Calculations on gamma-HMnO<sub>2</sub> with DFT (PBE) (remark: not the ground state) yield a max. atomic spin moment m<sub>s</sub> of 3.734 μ_B.

Calculations on a (100)-oriented ordered Al<sub>0.75</sub>In<sub>0.25</sub> surface (I4/mmm, tetragonal) (8.4 Å thick) with DFT (LDA) yield an electronic DOS in a window of about ±0.2 eV centered on the Fermi energy of 0.465 states/eV per atom.

With SCAN, we obtain for ordered Sn<sub>0.125</sub>Si<sub>0.375</sub>Ge<sub>0.5</sub> (Cm, monoclinic) (remark: doubtful: it includes the strain energy of another functional's geometry) an E<sub>f</sub> of 0.1 eV/atom.

Calculations on B substituting for Si (site 2 of 4) in CSi7 (P-4m2) (1 in 28) with DFT (r2SCAN) yield an electronic DOS in a window of about ±0.4 eV centered on the Fermi energy of 0.105 states/eV per atom.

Calculations on the (111) surface of Ru (Fm-3m) (17.6 Å film) with DFT (LDA) yield an E<sub>vac</sub> − E<sub>F</sub> of 5.3 eV. Experimentally, Ru (P63/mmc) has a work function of 4.52 eV (mean of literature values, surface cleanliness less certain).

Calculations on a (101)-oriented Ca<sub>3</sub>Cu<sub>2</sub>O<sub>4</sub>Cl<sub>2</sub> surface (I4/mmm, tetragonal) (11.4 Å thick) with DFT (r2SCAN) yield an electronic DOS in a window of about ±0.2 eV centered on the Fermi energy of 0.177 states/eV per atom.

Calculations on a (001) slab of AlAs (thickness ≈ 8 Å) with DFT (PBE) yield an electronic DOS in a window of about ±0.2 eV centered on the Fermi energy of 0.551 states/eV per atom.

Calculations on a neutral Ni vacancy in NiSnO2Cl2 (Pmm2) (24-atom cell) with vdW-DF-cx (remark: doubtful: the moment doesn't fit the electron count, so bands are partly filled on this k-mesh) yield a total spin magnetic moment of the cell of 3.333 μ_B and a max. atomic spin moment m<sub>s</sub> of 1.440 μ_B.

Calculations on a (001)-oriented cubic SrSi<sub>2</sub> surface (4.9 Å thick) with DFT (PBEsol) yield an E<sub>vac</sub> − E<sub>F</sub> of 3.4 eV.

With DFT (PBE), we obtain for a neutral missing gallium atom (v<sub>Ga</sub>) (site 1 of 3) in ordered In<sub>0.125</sub>Ga<sub>0.75</sub>Al<sub>0.125</sub>N (P-42m, tetragonal) (32 atoms per supercell) an average nearest-neighbor outward relaxation at the defect site of 0.238 Å and a largest atomic shift in the host crystal of 0.239 Å.

With DFT (r2SCAN), we obtain for a (110)-oriented CaHF surface (F-43m, cubic) (11.5 Å thick) (remark: doubtful: it includes the strain energy of another functional's geometry) a surface formation energy of 0.7 J m-2.

Calculations on a neutral missing germanium atom (v<sub>Ge</sub>) in GeSb<sub>2</sub>Se<sub>4</sub> (R3m, rhombohedral) (28-atom cell, μ<sub>i</sub> = μ<sub>i</sub>(pure element)) with DFT (PBEsol) (remark: doubtful: it includes the strain energy of another functional's geometry) yield an E<sub>f</sub> of 1.5 eV.

Calculations on a (100)-oriented ordered Mg<sub>0.8</sub>Zn<sub>0.2</sub>O surface (C2/m, monoclinic) (12.9 Å thick) with DFT (PBEsol) yield a surface formation energy of 3.1 J m-2.

With vdW-DF, we obtain for a neutral missing oxygen atom (v<sub>O</sub>) (next to 2 Mg and 2 Pt) in Mg<sub>2</sub>PtO<sub>4</sub> (Imma, orthorhombic) (28-atom cell, μ<sub>i</sub> = μ<sub>i</sub>(pure element)) (remark: doubtful: it includes the strain energy of another functional's geometry) an E<sub>f</sub> of 3.1 eV.

With optB88-vdW, we obtain for a (11-20)-oriented BaAg<sub>2</sub>Ga surface (R-3m, rhombohedral) (4.6 Å thick) a calculated bandgap energy of 0.0 eV.

With DFT (r2SCAN), we obtain for zincblende ZnSe a calculated bandgap energy of 1.7 eV. Experiment gives it a band gap of 2.67 eV (300 K, direct).

Calculations on AgCuI<sub>2</sub> (P2<sub>1</sub>/m, monoclinic) with PBE+D3(BJ) yield an E<sub>f</sub> of -0.3 eV/atom.

With DFT (PBE), we obtain for a (100)-oriented ordered CoGe<sub>0.5</sub>Si<sub>0.5</sub> surface (P2<sub>1</sub>, monoclinic) (9.1 Å thick) an E<sub>vac</sub> − E<sub>F</sub> of 4.5 eV.

With DFT (r2SCAN), we obtain for a (10-10)-oriented anti-CdI2-type Ta<sub>2</sub>C surface (5.4 Å thick) an E<sub>vac</sub> − E<sub>F</sub> of 3.7 eV.

Calculations on a neutral Si vacancy in hexagonal Ta5Si3 (P63/mcm) (32-atom cell, Ta-rich) with DFT (PBEsol) yield an E<sub>f</sub> of 2.3 eV.

Calculations on a free-standing 2D crystal of ordered GaTe<sub>0.5</sub>Se<sub>0.5</sub> (R3m, rhombohedral) (1 layer thick) with PBE+D3 (remark: doubtful: it includes the strain energy of another functional's geometry) yield an E<sub>f</sub> of -0.4 eV/atom.

Calculations on a (100)-oriented TiMo surface (Cmmm, orthorhombic) (9.4 Å thick) with DFT (PBE) yield an electronic DOS in a window of about ±0.2 eV centered on the Fermi energy of 1.271 states/eV per atom.

Calculations on a free-standing 2D crystal of ordered GaSe<sub>0.5</sub>S<sub>0.5</sub> (P6<sub>3</sub>mc, hexagonal) (4-layer) with LDA+SOC (remark: doubtful) yield an ionization potential (IP) of 5.2 eV.

With DFT (r2SCAN), we obtain for a free-standing 2D crystal of ordered HfVS<sub>1.5</sub>Se<sub>2.5</sub> an E<sub>vac</sub> − E<sub>F</sub> of 5.6 eV.